DFT results

According to r2SCAN+rVV10, Sn2PbSiO8 in C2/m, No. 12 has a hole mass (harmonic mean over directions) of 1.601 m_e. At the PBEsol+D3(BJ) level, LuCaPO in R-3m, No. 166 shows a hole mass (harmonic mean over directions) of 1.892 m_e. According to DFT-r2SCAN, CsRbCdZrO4 in I-4 (remark: doubtful) has a hole mass (harmonic mean over directions) of 2.885 m_e. At the SCAN+rVV10 level, Y2LuF3Br6 in C2/m, No. 12 shows a hole mass (harmonic mean over directions) of 1.743 m_e. At the DFT-r2SCAN level, ZnSiPBi in I212121 (remark: doubtful: the gap is so narrow that the bands may be inverted) shows a hole mass (harmonic mean over directions) of 0.082 m_e. According to DFT-r2SCAN, Mg2SnHg3Se3Te3 in Cm, No. 8 (remark: doubtful: two programs disagree under PBEsol) has a hole mass (harmonic mean over directions) of 0.508 m_e. According to WC, Al3AsSb2 in I-4m2, No. 119 has a hole mass (harmonic mean over directions) of 0.184 m_e. At the DFT-r2SCAN level, Zn3Si2GeP6 in C2, No. 5 shows a hole mass (harmonic mean over directions) of 0.267 m_e, a highest zone-centre vibration of the computed cell of 493.6 cm⁻¹ and an energy of mixing from ZnGeP2 and ZnSiP2 in the P-4m2 structure of -0.539 meV/atom. According to rev-vdW-DF2, CaSbS2Br in C2/m, No. 12 has a hole mass (harmonic mean over directions) of 3.210 m_e, a shear modulus (Hill average) of 18.89 GPa, a Young's modulus (Hill average) of 47.53 GPa, a Poisson's ratio (Hill average) of 0.258 and a longitudinal speed of sound in a polycrystal of 3.890 km/s. At the DFT-r2SCAN level, K3Sc3Se2STe3 in Cm shows a hole mass (harmonic mean over directions) of 0.367 m_e, a highest zone-centre vibration of the computed cell of 273.0 cm⁻¹ and an energy of mixing from KScSeTe and KScSTe in the R3m structure of 0.741 meV/atom. At the WC level, Zn2InPN4 in Pmn2_1, No. 31 (remark: doubtful) shows a hole mass (harmonic mean over directions) of 0.951 m_e. According to LDA+U, Be2Zn3SSe4 in R3m, No. 160 has a hole mass (harmonic mean over directions) of 0.398 m_e. According to mTASK, MgZn5Se4Te2 in P3m1, No. 156 has a hole mass (harmonic mean over directions) of 0.352 m_e. At the PBEsol+D3(BJ) level, RbGaGeCl6 in P312, No. 149 (remark: doubtful) shows a hole mass (harmonic mean over directions) of 6.376 m_e. According to DFT-PBEsol, In4AlP4As in Imm2, No. 44 has a hole mass (harmonic mean over directions) of 0.147 m_e, a shear modulus (Hill average) of 32.94 GPa, a Young's modulus (Hill average) of 85.10 GPa, a Poisson's ratio (Hill average) of 0.292 and a Vickers hardness (empirical estimate) of 4.974 GPa. According to DFT-r2SCAN, Sr3SSe2 in P-3m1, No. 164 has a hole mass (harmonic mean over directions) of 0.530 m_e, a shear modulus (Hill average) of 31.51 GPa, a Young's modulus (Hill average) of 77.31 GPa, an elastic constant C11 of 86.72 GPa and an elastic constant C12 of 23.88 GPa. At the DFT-r2SCAN level, CdPb3S2Se2 in Pmm2, No. 25 (remark: doubtful: the gap is so narrow that the bands may be inverted) shows a hole mass (harmonic mean over directions) of 0.118 m_e. At the DFT-PBEsol level, Li2Cu2TiS4 in I-42m shows a hole mass (harmonic mean over directions) of 0.864 m_e, a shear modulus (Hill average) of 18.68 GPa, a Young's modulus (Hill average) of 49.30 GPa, an elastic constant C11 of 97.52 GPa and an elastic constant C12 of 29.91 GPa. According to BLYP, SrYNO in P4/mmm, No. 123 has a hole mass (harmonic mean over directions) of 0.353 m_e. At the DFT-r2SCAN level, SbTaO4 in I41/a shows a hole mass (harmonic mean over directions) of 1.039 m_e. According to DFT (LDA), Cs2TiBr5I in I4mm, No. 107 has a hole mass (harmonic mean over directions) of 0.665 m_e. At the DFT-PBEsol level, Li2Pd3O4 in Immm, No. 71 shows a hole mass (harmonic mean over directions) of 0.607 m_e and a highest zone-centre vibration of the computed cell of 586.8 cm⁻¹. At the DFT-r2SCAN level, BaZnPH in P3m1, No. 156 shows a hole mass (harmonic mean over directions) of 2.673 m_e. At the DFT-PBEsol level, LuTaO4 in Cmcm, No. 63 (remark: doubtful) shows a hole mass (harmonic mean over directions) of 2.281 m_e.